Zr3NbS8 in R-3m, neutral S interstitial, 24-atom cell
functional: r2SCAN+rVV10
density of states within about 0.4 eV of the Fermi energy: 0.350 states/eV per atom

LiSnBr3 in R3c, (11-20) surface, 14.4-Å-thick slab
functional: HSE06
theoretical lowest direct band-gap energy E_dir: 3.590 eV

Rh3Co4 in R-3m, (11-20) surface, 6.5-Å-thick slab
functional: r²SCAN
theoretical band gap Eg: 0.00 eV

Ba3SnCl2 in Immm, (010) surface, 9.9-Å-thick slab
functional: LDA
E_vac − EF: 1.91 eV

CoPSe in P2_1/c, (100) surface, 11.1-Å-thick slab
functional: r2SCAN+rVV10
E_vac − E_CBM: 4.68 eV

SrLaRu2Ge2 in P4mm, Ru_La^{0}, 24-atom host supercell
functional: r²SCAN
mean outward displacement of first-shell atoms from the defect site: -0.051 Å
largest displacement magnitude among host-lattice atoms: 0.237 Å

Ti2NbSb in P4/mmm, (110) surface, 4.9 Å film
functional: PBEsol
E_vac − EF: 4.36 eV

BaGa5 in P6/mmm, (11-20) surface, 9.1-Å-thick slab
functional: rev-vdW-DF2
E_vac − EF: 3.41 eV

Sc8C2O in C2/m
functional: SevenNet-0 (machine-learned potential)
lowest optical phonon frequency at Γ (imaginary shown as negative): 110.8 cm-1

Ba2Ca2SbBiS in I4mm
functional: PBEsol
lowest optical phonon frequency at Γ (imaginary shown as negative): 45.24 cm-1

Ag6Cu in Immm
functional: HSE06
density of states within about 0.4 eV of the Fermi energy: 0.224 states/eV per atom

Ti3PdPt2In3 in P-6
functional: MACE-MPA-0 (machine-learned potential)
bulk elastic modulus: 127 GPa

Hg4STe3 in P-4m2, Ag_Hg (next to 4 Te), 1/16 substitution
functional: TM
remark: doubtful
M_tot per cell: 0.492 Bohr magnetons
maximum site-projected spin moment: 0.058 Bohr magnetons

NbRu3Ni2Al4 in Amm2, (010) surface, 8.4 Å film
functional: r²SCAN
avg. NN distance rNN: 2.521 Å
slab thickness d between the centres of the outermost atoms: 6.451 Å
minimum nearest-neighbour distance: 2.459 Å

HfTaV2Ge2 in Cmcm
functional: r²SCAN
calculated density: 10.66 g/cc
avg. NN distance rNN: 2.612 Å
lattice parameter a: 5.172 Å
b-axis length: 14.13 Å
c: 5.172 Å
mean separation ⟨d⟩ between tantalum and its 5 closest neighbors: 2.681 Å

Pt3Au in P4/mmm, In_Au, 12.5% In substitution
functional: PBEsol
density of states within about 0.4 eV of the Fermi energy: 1.186 states/eV per atom